First-principles data

With PBEsol, we obtain for a (110)-oriented ZnCu3 surface (space group Pmmm) (8.4 Å thick film) (remark: doubtful) a N(E) within ~0.2 eV of E_F of 0.316 states/eV per atom. With HSE06@PBE, we obtain for a (001)-oriented monoclinic NbAlO4 surface (space group C2/m) (12.3 Å thick film) an IP of 8.13 eV.